## orthorhombic LaNiO₃ in Imma, -3% biaxial strain in the (001) plane
DFT-r2SCAN results
cell parameter a: 5.217 Å
b lattice parameter: 7.350 Å
cell parameter along the c axis: 5.619 Å
mass density: 7.570 g cm⁻³
avg. NN distance rNN: 2.007 Å
shortest Ni–X distance (X in the first shell): 1.871 Å
experimental value: unstrained LaNiO3 (perovskite, R-3c): density = 7.212 g/cm³ (from unit-cell volume)

## rhombohedral CaSbO₃ in R3̄, +3% shear strain between [11-20] and [0001]
DFT-HSE06 results
avg. NN distance rNN: 2.085 Å
shortest Ca–X distance (X in the first shell): 2.314 Å
largest Ca–ligand distance in the first coordination shell: 2.591 Å

## orthorhombic In₂GeS in Pmn2₁, at 6 GPa
DFT-r2SCAN results
mass density: 6.690 g cm⁻³
avg. NN distance rNN: 2.677 Å
shortest S–X distance (X in the first shell): 2.627 Å
largest S–ligand distance in the first coordination shell: 2.745 Å
relative volume variation: -25.77 %

## 1T-palladium disulfide in P3̄m1
r²SCAN+D3(BJ) results
bulk modulus: 53 GPa